First-principles data

Zn2MgSrGe2 in P-3m1 by SOGGA => N(E) within ~0.2 eV of EF 0.232 states/eV per atom
TiSSe in P2_1/m by rVV10 => N(E) within ~0.2 eV of EF 0.241 states/eV per atom
Hg2GeSiAs4 in I-42m, in the Cd2GeSiAs4 lattice by HSE06 => N(E) within ~0.2 eV of EF 0.060 states/eV per atom
AuRbCsF6 in Cm, +3% isotropic strain within the (010) plane by OFR2 (remark: doubtful: the average over energy may be far from the value at the Fermi level itself, and can even change the other way) => N(E) within ~0.2 eV of EF 0.599 states/eV per atom
WN in Pm-3m by LAK => N(E) within ~0.2 eV of EF 0.238 states/eV per atom
MoPt2 in Immm, -2% uniaxial strain along [010] by HSEsol+SOC => N(E) within ~0.2 eV of EF 0.464 states/eV per atom, mean Fermi velocity ⟨vF⟩ 6.225 10⁵ m/s, strain-induced change in total energy 6.049 meV/atom, tension-positive uniaxial stress -6.370 GPa
Mg4Co in I4/m by PBEsol+SOC => N(E) within ~0.2 eV of EF 0.419 states/eV per atom
InScLaMg in F-43m by SG4 => N(E) within ~0.2 eV of EF 0.789 states/eV per atom, mean Fermi velocity ⟨vF⟩ 2.620 10⁵ m/s, Voigt–Reuss–Hill shear modulus 28.79 GPa, Hill Young's modulus EH 73.31 GPa, C11 68.23 GPa, C12 46.65 GPa